LAK on r²SCAN geometries run on amorphous InGaO_x (In/Ga = 1/5), In atom (bonded to 6 O; 2.47 Å from the defect) at interstitial H (charge -1; as H on metal; nearest metals Ga at 1.6 Å, In at 2.5 Å, Ga at 3.0 Å, Ga at 3.2 Å and Ga at 3.5 Å) (remark: such values missed their lab check, which had only other elements; a learned potential made the glass; usually not the lowest form at this charge) finished: quadrupole coupling C_Q of ¹¹⁵In = 112 MHz
DFT-HSE06 run on β-Si3N4 (space group P63/m), interstitial N, net spin 1 μB at charge 0 and 0 μB at charge -1, in a metastable form at charge 0 (remark: such values missed their lab check) finished: relaxation energy (charge 0, from the geometry of charge -1) = 1.49 eV, Huang Rhys factor (charge 0, from the geometry of charge -1) = 31, effective phonon energy (charge 0, along the 0/-1 configuration coordinate) = 44 meV, relaxation energy (charge -1, from the geometry of charge 0) = 1.66 eV, Huang Rhys factor (charge -1, from the geometry of charge 0) = 31, effective phonon energy (charge -1, along the 0/-1 configuration coordinate) = 50 meV
transition-state theory on rev-vdW-DF2//r²SCAN+rVV10 run on otherwise clean Si(001)-2×1 having one P atom as dimer partner of the first atom, reaction H* + H* → H2(g) (recombinative desorption) at neighbouring atoms of two dimers in one row (Si-H and Si-H), 2.36 nm² cell (remark: r2SCAN+rVV10 missed its lab check on barriers; a bare dimer is flat rather than buckled in some state) finished: log10 of the rate constant of crossing the barrier in s⁻¹ (400 °C) = -0.5, log10 of the rate constant of crossing the barrier in s⁻¹ (600 °C) = 2.9, log10 of the rate constant of crossing the barrier in s⁻¹ (800 °C) = 5.0, log10 of the rate constant of crossing the barrier in s⁻¹ (1000 °C) = 6.5
DFT-r2SCAN run on amorphous multicomponent oxide with In, Ga and Zn cations in a mole ratio of 1:1:4, O atom (bonded to 2 In and 2 Zn; 3.56 Å from the defect) at interstitial H (charge -1; as a hydroxyl; nearest metals Ga at 2.5 Å, Zn at 2.7 Å, In at 2.8 Å, Ga at 3.4 Å and Zn at 3.6 Å) (remark: such values missed their lab check; a learned potential made the glass; metals trap two of the electrons, and in HSE06 such forms are almost never as stable as charge +1; includes a lasting rearrangement of the glass) finished: quadrupole coupling C_Q of ¹⁷O = 2.33 MHz, field-gradient asymmetry η = 0.59
DFT-HSE06 run on wurtzite GaN with substitutional Zn on 12.5% of cations, charge-compensated by N vacancies on 4.17% of the N sublattice, stress-free, one quasi-random Ga42Zn6N46 cell (remark: not checked against measurements) finished: static permittivity perpendicular to c (at fixed strain) = 9.18, static permittivity along c (at fixed strain) = 10.19
transition-state theory on r²SCAN+rVV10 run on amorphous InGaZnO4 surface with an OH density of 6.9 nm⁻², reaction HfCl4 → HfCl3* + Cl* at a full inhibitor layer of butanethiol (bound by BuSH + OH* → C4H9S* + H2O; 5.2 per nm²), 1.16 nm² cell, gas at 10 Pa (remark: not checked against measurements; a surface atom is drawn up, over an unknown barrier; from a constrained structure, not a true saddle; in the adsorbed product the ligand only bridges to the surface; one patch of a glass that a learned potential made; the product can fall back, so it assumes a further step that takes 1 s; the slab has a lower form; the top may be a constrained point on the way into the layer; with estimated vibrations) finished: log10 of the net rate per site in s⁻¹, ignoring competing reactions (150 °C) = -11.7, log10 of the net rate per site in s⁻¹, ignoring competing reactions (250 °C) = -12.2, log10 of the net rate per site in s⁻¹, ignoring competing reactions (350 °C) = -12.4
r²SCAN+rVV10 run on bare W(110), reaction [I]* + Hf(NMe2)4 → NMe2* + [I]Hf(NMe2)3 (Hf(NMe2)4 = tetrakis(dimethylamido)hafnium) at a full inhibitor layer of iodoethane (bound by EtI → C2H4* + I* + ½ H2; 2.7 per nm²), less one molecule per cell,, 1.48 nm² cell (remark: not checked against measurements; from a constrained structure, not a true saddle; the reference layer relaxed to a lower form) finished: transition-state energy (relative to the separated reactants) = -0.20 eV, activation barrier (from the adsorbed state) = 0.86 eV
DFT-r2SCAN run on rock salt Al0.67Sc0.33N with Hf on 18.8% of the cation sites and compensating vacancies on 6.25% of the cation sites, stress-free, one quasi-random Al20Sc16Hf9N48 cell (remark: not checked against measurements) finished: lattice constant a = 4.343 Å
PBE0-D3(BJ)/SMD//B3LYP-D4 run on Ge(SiH3)3-H + H2O2 reaction (aqueous Ge-H oxidation, cluster model of SiGe), 3 further explicit waters, etchant at 1 mol/L, one-step oxidation (remark: this method missed its lab check) finished: Gibbs energy of the reactant complex relative to the separated reactants (25 °C) = 28.0 kJ/mol, Gibbs energy of the transition state relative to the separated reactants (Ge-O forms, H-O forms, Ge-H breaks, O-O breaks and 4 H transfers, 25 °C) = 125.0 kJ/mol, Gibbs energy of the product complex relative to the separated reactants (25 °C) = -328.5 kJ/mol
DFT-HSE06 run on α-alumina (space group R-3c), osmium on the aluminum site (Os_{Al}), net spin 1 μB at charge 0 and 0 μB at charge -1 finished: mass-weighted displacement ΔQ between the charge states (0/-1) = 1.23 amu^½ Å, largest displacement of an atom between the charge states (0/-1) = 0.08 Å
TASK on r²SCAN+rVV10 geometries run on ferroelectric Pca2_1 Hf0.5Zr0.5O2(111) film sandwiched between Ru(0001) electrodes under short-circuit conditions, 6 cation planes thick, ordered alloy, hcp Ru strained to fit the film, abrupt single-domain model, polarization counted from cubic fluorite, with Ta in place of all the outermost cations and 1/2 O added for each outermost cation at its top interface, polarized toward the top interface (remark: not checked against measurements; the film became distorted at an interface) finished: out-of-plane electric field in the film (negative if it opposes the polarization) = -3.7 MV/cm
r²SCAN+rVV10 run on atomic Cl adsorbed on GaN(0001), with three Cl for every four top Ga atoms, coverage 0.95 per nm², reacted: on 1 Ga, Cl came loose from the slab, and in the surface 4 Ga-Cl bonds opened and 1 Ga-Cl bond formed (remark: not checked against measurements; the slab has an unscreened polarization field; other products may be lower) finished: reactive adsorption energy from the gas (negative if exothermic) = -1.17 eV
HSE06 on r²SCAN geometries run on amorphous Ga2O3, O atom (bonded to 3 Ga; 3.39 Å from the defect) at an O vacancy (charge +2; the missing O was bonded to 3 Ga; nearest metals Ga at 2.1 Å, Ga at 2.4 Å, Ga at 3.0 Å, Ga at 3.2 Å and Ga at 3.5 Å) (remark: such values missed their lab check; a learned potential made the glass; the structure isn't a minimum in HSE06; includes a lasting rearrangement of the glass) finished: quadrupole coupling C_Q of ¹⁷O = 6.73 MHz
transition-state theory on rev-vdW-DF2//r²SCAN+rVV10 run on α-cristobalite SiO2(101) surface with a single-silanol density of 4.9 nm⁻², reaction O-H* + SiH3(NSi2H6) → O-SiH3* + disilazane (first ligand exchange), 1.63 nm² cell (remark: r2SCAN+rVV10 missed its lab check on barriers) finished: log10 of the rate of crossing the barrier in s⁻¹ (from the gas at 1 Torr, per free site, 100 °C) = -4.1, log10 of the rate of crossing the barrier in s⁻¹ (from the gas at 1 Torr, per free site, 200 °C) = -3.3, log10 of the rate of crossing the barrier in s⁻¹ (from the gas at 1 Torr, per free site, 300 °C) = -2.8, log10 of the rate of crossing the barrier in s⁻¹ (from the gas at 1 Torr, per free site, 400 °C) = -2.4, log10 of the rate constant of crossing the barrier in s⁻¹ (from the adsorbed state, 100 °C) = 1.6, log10 of the rate constant of crossing the barrier in s⁻¹ (from the adsorbed state, 200 °C) = 3.6
r²SCAN+rVV10 run on clean Si(100)-p(2×2) with buckled dimers, C atom (in C2H6Pt; bonded to 3 H and Pt; one of 2 alike) of reacted Pt(MeCp)Me3 (split into C8H13Pt (on Si) and CH3 (on Si)), coverage 0.85 per nm² (remark: other products may be lower) finished: bond length C-H = 1.09 Å, bond length C-Pt = 2.10 Å, height above the adsorbate-free surface's top heavy atom = 2.8 Å
HISS + one-dimensional multiphonon theory with HSE06 coupling run on 4H-silicon carbide, boron interstitial (B_{i}), net spin 0 μB at charge +3 and 1 μB at charge +2, in a metastable form at charge +2 (remark: one vibration describes it poorly; from an extrapolated curve; near or past the s-wave limit, so it only shows fast capture; such values missed their lab check badly, and real capture can be far faster) finished: direct multiphonon capture cross-section at 300 K (electron capture at charge +3) = 4.2e-13 cm²